DFT results

| Crystal | Symmetry | Method | Formation energy [eV atom⁻¹] |
|---|---|---|---|
| Al3RhIr2 | P-3m1, trigonal | MACE-MPA-0 (machine-learned potential) | -1.0 |